Computed values

With r2SCAN+rVV10, we obtain for TlCaAl3Si5O16 (space group P-1) a computed band gap of 4.73 eV.